We ran PET-OMat-S (machine-learned potential) on InAlPAs in Pmm2 (+3% uniaxial strain along [001], other dimensions held) and found that its elastic strain energy is 6.168 meV atom⁻¹ and its uniaxial stress (tension positive) is 2.650 GPa.

We ran SevenNet-l3i5 (machine-learned potential) on Hf2Co3Ni4 in C2/m (-2.4% biaxial strain in the (010) plane, other dimensions held) and found that its elastic strain energy is 20.18 meV atom⁻¹ and its average in-plane stress (tensile positive) is -11.22 GPa.